Calculated properties

crystal, case, functional, shortest bond from adsorbate H to surface Ru [Å], shortest bond from adsorbate Al to surface O [Å], largest change in C-H bond length on adsorption [Å], largest change in Al-C bond length on adsorption [Å], largest change in C-C bond length on adsorption [Å]
"AlEt3 adsorbed on Ru(0001), with a quarter layer of O in hcp hollows (2×2)", "intact molecule, surface coverage 0.99 nm^-2", r²SCAN+rVV10, 1.97, 1.87, 0.047, 0.038, -0.013